crystal	space group	case	theory	remark	result	experiment
yttrium iridium oxide (Y₃IrO)	Cmcm, No. 63	-	r2SCAN	-	net magnetic moment 0.00 μB/atom	-
Ca10(O2)(PO4)6	P1	-	r2SCAN	-	volume 12.6 Å³/atom	-
Hf₄Nb₆InSn₄C₈	P2/m, No. 10	(001) facet	r2SCAN	-	surface energy 0.30 J/m2	-
BaAuC6	R3m	-	r²SCAN+rVV10	-	net magnetic moment 0.00 μB/atom	-
ZnIn₂GeN₄	I4̄, No. 82	-	r²SCAN+rVV10	-	density 6.66 g/cm³; energy above competing phases 33 meV/atom; cohesive energy 4.02 eV/atom	-
MgTi3O6	R-3	-	r²SCAN+U (on a learned potential's structures, which DFT didn't relax again where its forces were small, with any size correction from that potential's own relaxations)	here with no correction for the supercell's size	migration barrier for O by vacancies in all three directions 1.43 eV	-
Mn₂Ir₃Pd₂ intermetallic	I4/mmm, No. 139	-	r2SCAN	-	largest atomic moment 3.87 μB; magnetisation 0.00 T; size of the spin polarisation at Fermi level 0.00 %; lead of parallel spins over the best other order -203 meV per magnetic atom	-
BaSr₃Hf₂O₇S	Cmmm, No. 65	(100) facet	r2SCAN	-	surface energy 1.11 J/m2	-
LiCu₂Cd₂In₃Se₈	Pmm2, No. 25	V_Cd (q = 0) center	r²SCAN+rVV10	unsure	change of the net moment by a vacancy 0.00 μB	-
scheelite-type ScVO₄	I4₁/a, No. 88	-	r²SCAN (on a learned potential's structures, which DFT didn't relax again where its forces were small, with any size correction from that potential's own relaxations)	-	migration barrier for interstitial Cu along the easiest path 1.32 eV	-
MnRu₂Ga₃ intermetallic	C2, No. 5	-	r2SCAN	-	calculated band gap 0.00 eV	-
hafnium thallium carbide (Hf₆Tl₃C₄)	P6̄m2, No. 187	(0001) facet	r2SCAN	-	work function 4.37 eV	-
BOF	Pca2₁, No. 29	-	r2SCAN	-	bulk modulus 35 GPa	-
h-BN	P63/mmc	-	HSE06+D3	-	calculated band gap 4.98 eV	band gap 6.4 eV (hexagonal, approximate)
W7S30	P1	(001) surface	band alignment (HSE06, as a correction to r²SCAN+rVV10)	-	margin for making hydrogen at pH 7 by HSE06 0.57 eV; margin for making oxygen at pH 7 by HSE06 0.60 eV; limiting margin for splitting neutral water by HSE06 at the most stable face 0.57 eV	-
PbSb₂O₆	P3̄1m, No. 162	-	HSE06	-	complexity factor of the electrons in HSE06 1; electron mass in HSE06, in the lightest direction 0.37 mₑ; electron mass in HSE06, in the heaviest direction 0.54 mₑ; least vertical distance from the electrons' band to the next, near its edge, in HSE06 2.03 eV; assured complexity factor of the electrons in HSE06 1; assured density-of-states mass of the electrons in HSE06 0.41 mₑ	-
magnesium zinc chloride (MgZn₂Cl₆)	I2₁2₁2₁, No. 24	(010) facet	r²SCAN+rVV10	-	surface energy 0.33 J/m2	-
Rb₂PdGeO₄	P4₂/n, No. 86	-	the study of doping limits (r²SCAN, against HSE06's band edges)	-	p-type doping limit above the valence-band top -0.96 eV	-
NaLiSn2N2	Pmc21	(010) surface	r²SCAN+rVV10	-	ionization energy 3.97 eV	-
stibiotantalite (TaSbO₄)	-	-	r2SCAN	-	density 7.49 g/cm³; energy above competing phases -35 meV/atom; cohesive energy 6.07 eV/atom	density 7.46 g/cm³ (stibiotantalite)
LiScTiO4	P4122	neutral O vacancy	r2SCAN	-	change of the net moment by a vacancy 0.00 μB	-
yttrium cobalt boride (Y₂Co₁₄B)	P4₂/mnm, No. 136	-	r2SCAN	-	volume 12.4 Å³/atom	-
chromium molybdenum oxide (Cr₃MoO₆)	R3, No. 146	-	r²SCAN+U	-	largest atomic moment 2.47 μB; magnetisation 0.00 T; lead of parallel spins over the best other order -86 meV per magnetic atom	-
AuZn16Ge8Si8As31	P1	-	r²SCANh	-	calculated band gap with spin-orbit coupling 0.88 eV; density 5.15 g/cm³; energy above competing phases 35 meV/atom	-